PBE0@PBE run on rhombohedral potassium mercury phosphide (K4HgP2) in R-3m, (11-20) face, film 11.2 angstroms in thickness finished: calculated band gap = 1.85 eV